Simulation summary

gudmundite (FeSbS) by HSE → heat of formation -0.05 eV per atom